DFT results

Compound	Symmetry	System	experimental value	Method	Remark	Result
calcium bismuth oxide CaBi2O6	No. 136	-	-	hybrid DFT (HSE06)	-	calculated least direct gap 0.94 eV
MgSc4Al6O16	C2	-	-	DD-r2SCANH	-	excess of the least direct gap over the band gap by DD-r2SCANH 0.02 eV
Ta12InGa3SnC8	No. 156	-	-	DFT (r2SCAN)	-	volume 13.8 Å³ per atom
potassium copper vanadium selenide K2CuVSe4	No. 70	-	-	evGW0	-	calculated band gap 2.29 eV
vanadium arsenide VAs	No. 194	-	VAs (Pnma): density = 6.28 g/cm³	DFT-PBEsol	-	density 7.16 g/cm³; energy above competing phases 34 meV/atom; states at Fermi level 0.67 per eV per atom
calcium manganese oxide CaMn2O4	No. 62	-	CaMn2O4 (orthorhombic, Pbcm): ordered moment = 3.6 μB (for Mn, 4.2 K)	r2SCAN+U	-	largest atomic moment 3.36 μB; magnetisation 0.00 T; lead of parallel spins over the best other order -37 meV per magnetic atom
CuZnSc2GaO6	C2/m	-	-	DFT (r2SCAN)	-	shear modulus 53 GPa; Young's modulus 144 GPa
Ag2Hg2SiSe3S2	P1	-	-	DFT (LDA)	-	formation energy -0.25 eV per atom
Li8Ca5MgSi4N12 (112)	No. 12	-	-	DFT (r2SCAN)	-	surface energy 1.13 J/m²
Ag8MnGa7O8SeS7	No. 1	-	-	DFT (r2SCAN)	the magnetic order is undecided	net magnetic moment 0.12 μB per atom
B20 CoSi	P213	dilute Zn solute	-	DFT (r2SCAN)	-	heat of solution of Zn on Si's site 0.28 eV; heat of solution of Zn on Si's site at saturation 0.40 eV; change of volume by one atom of Zn on Si's site 3.4 Å³
magnesium zinc indium selenide Mg12Zn3InSe16	No. 160	(01-11) slab	-	DFT (r2SCAN)	-	surface energy 0.64 J/m²
KNa13Ra7Ba14Hg7As14S14	No. 143	-	-	DFT (r2SCAN)	-	density 4.94 g/cm³; energy above competing phases 26 meV/atom; cohesive energy 3.34 eV/atom
tantalum nitride Ta4N5	No. 87	compare: mixture	-	RPBE	-	band gap in RPBE 0.00 eV
LuZr12C8O8	No. 166	He(i) defect	-	DFT (r2SCAN)	-	binding energy of one added He atom -0.29 eV; volume that one added He atom takes up 2.6 Å³; change of the cell's net moment with one He atom added 0.00 μB
indium molybdenum oxide InMoO2	No. 11	-	-	r2SCAN+rVV10	-	volume 13.4 Å³ per atom